First-principles data

* Mg2Zn5Ga4 [Immm]: r2SCAN average volume per atom 18 Å3/atom
* YMg3Zn4 [P4/mmm]: r2SCAN ωp 5.64 eV, root-mean-square Fermi velocity 6.94 ×10⁵ m/s, ρλ 12.7 ×10⁻¹⁶ Ω m², lowest plasma frequency ωp 4.89 eV, highest plasma frequency ωp in any direction 5.98 eV, figure of merit ρλ along the optimal transport axis 11.6 ×10⁻¹⁶ Ω m²